Calculated properties

tetragonal TaP (space group I4₁md), self-supporting film (orientation (112), thickness 1.74 nm), 16 atomic layers, unlike faces with the top one Ta-terminated, 300 K, current along [11-1]
functional: PBEsol + non-self-consistent spin-orbit coupling on rescaled r2SCAN geometries
remark: not checked against measurements; functionals differ widely on its moments
ballistic conductance per width: 2.91 G₀/nm
ballistic conductance per cross-sectional area: 0.130 ×10¹⁵ S/m²
ratio to the bulk's ballistic conductance per area: 5.53
ratio to the bulk's conductivity (at the same constant relaxation time): 3.31

am-InGaZnO₄, Zn atom (bonded to 4 O; 3.68 Å from the defect) at interstitial H (charge -1; as a hydroxyl; nearest metals Zn at 2.2 Å, Ga at 2.4 Å, Ga at 2.6 Å, In at 2.7 Å and Ga at 3.1 Å)
functional: r2SCAN
remark: such values missed their lab check; a learned potential made the glass; the structure isn't a minimum in HSE06; metals trap two of the electrons, and in HSE06 such forms are almost never as stable as charge +1; includes a lasting rearrangement of the glass
quadrupole coupling C_Q of ⁶⁷Zn: -12.5 MHz
field-gradient asymmetry η: 0.34

low quartz (SiO₂), P replacing Si adjacent to Mg replacing Si, charge -1, atom: Mg with 4 O at 1.86 to 1.97 Å, part of the defect
functional: HSE06 ΔSCF on r2SCAN geometries
remark: such values missed their lab check, which had only other elements; the frozen core may make Mg's shifts 10 to 20% too large
core-level Mg 2p binding-energy shift (relative to Mg on Si's site at charge -2): 1.30 eV

Si(NMe2)4 adsorbed on hydroxylated α-Al2O3(0001), with 15.3 bridging OH per nm², coverage 0.73 per nm², intact
functional: rev-vdW-DF2//r2SCAN+rVV10
remark: not checked against measurements
adsorption energy (negative if bound): -0.79 eV

amorphous In-Ga-Zn oxide (In:Ga:Zn = 2:1:1), O atom (bonded to 4 In at 2.10 to 2.41 Å), defect-free, quenched sample 5
functional: r2SCAN with semicore states
remark: such values missed their lab check; a learned potential made the glass
quadrupole coupling C_Q of ¹⁷O: 1.76 MHz

Pca2₁ HfO₂, (101) film at +1% biaxial strain, uniform polarization reversal with oxygen crossing the cation planes, through Pbcm
functional: r2SCAN
remark: the same calculation in r2SCAN+rVV10 missed its lab check; real films switch at far lower fields
intrinsic coercive field from the path's steepest slope (forward): 19.4 MV/cm
intrinsic coercive field from the path's steepest slope (backward): 19.4 MV/cm

product-complex minimum on the gas-phase potential energy surface for the protolysis RuOF₄ + N₂H₄ → RuO(NH₂NH)F₃ + HF, singlet
functional: r2SCAN-D4//ωB97X-D3(BJ)
remark: not checked against measurements; spin-contaminated
enthalpy at 298 K relative to the separated reactants: -152.5 kJ/mol

orthorhombic GeSe, Ni replacing Ge
functional: r2SCAN+rVV10 with HSE06 band edges
remark: this method missed its lab check on levels
zero phonon line (electron capture at charge 0): 0.69 eV
relaxation energy (electron capture at charge 0): 0.22 eV
mean phonon energy (electron capture at charge 0): 17 meV
lower bound on the Huang Rhys factor (electron capture at charge 0): 12.7
classical barrier to nonradiative capture (electron capture at charge 0): 0.26 eV
emission width at 300 K (electron capture at charge 0): 0.25 eV

3C-SiC (space group F-43m), Ta on C's site, charge +3, Ta relaxed off the site, like an interstitial beside a vacancy, no free-carrier scattering
functional: r2SCAN + T-matrix and Boltzmann transport
remark: this method missed its lab check on dopants that give free carriers; the defect's scattering is probably a little low; may not be converged in the phonon mesh
threshold defect concentration (lowering the lattice thermal conductivity at 300 K by 10%): 8.9e+17 cm⁻³
threshold defect concentration (lowering the lattice thermal conductivity at 300 K by 50%): 1.7e+19 cm⁻³

hexagonal Ge (space group P6₃/mmc), T2-type planar fault (I3) lying on (0001), repeated every 53 Å
functional: HSE06 on r2SCAN geometries
calculated band gap without the fault: 0.397 eV

indium cluster containing 6 atoms, supported on tantalum(110), lowest heaped or upright form
functional: r2SCAN+rVV10
shortest In-In distance within the cluster: 2.91 Å
shortest distance to a surface Ta atom: 2.80 Å
net Bader charge on the cluster: -0.90 e
net Hirshfeld spin moment on the cluster: 0.0 μB
adhesion energy against the free cluster frozen in this shape (positive if bound): 11.62 eV

amorphous InGaZnO_x (In/Ga/Zn molar ratio 4/1/1), O atom (bonded to 2 In and 1 Ga at 1.90 to 2.07 Å), defect-free, quenched sample 3
functional: r2SCAN with semicore states
remark: such values missed their lab check; a learned potential made the glass
quadrupole coupling C_Q of ¹⁷O: 4.89 MHz

reactant complex of the gas-phase oxidative addition Ru(cymene) + H2O → RuH(cymene)(OH), triplet; cymene: p-cymene
functional: r2SCAN-D4//ωB97X-D3(BJ) (ωB97X-V for some structures)
remark: not checked against measurements
enthalpy at 298 K relative to the separated reactants: -61.7 kJ/mol

CH₂CHNCH₂(ads) → CH₂CNCH₂(ads) + H(ads) on Si-terminated NiSi₂(111)
functional: rev-vdW-DF2
remark: this method missed its lab check
activation barrier from the adsorbed reactant: 1.39 eV
energy of the transition state relative to the gas-phase reactant: -0.55 eV

gas-phase reaction AlEt3(AsH3) → AlEt3 + AsH3
functional: ωB97M-V//PBE0-D3(BJ)
remark: this method missed its lab check
bond dissociation enthalpy at 298 K: 35.3 kJ/mol
Gibbs energy of reaction at 298 K and 1 bar: -6 kJ/mol
Gibbs energy of reaction at 500 K and 1 bar: -36 kJ/mol
Gibbs energy of reaction at 700 K and 1 bar: -65 kJ/mol

gaseous TaF4(OtBu), name: (tert-butoxo)tetrafluorotantalum
functional: ωB97M-V//ωB97X-D3(BJ)
C 2p share of the orbital emptied by vertical ionization: 43 %
O 2p share of the orbital emptied by vertical ionization: 37 %
H 1s share of the orbital emptied by vertical ionization: 8 %
F 2p share of the orbital emptied by vertical ionization: 6 %
root-mean-square radius of the orbital emptied by vertical ionization: 1.8 Å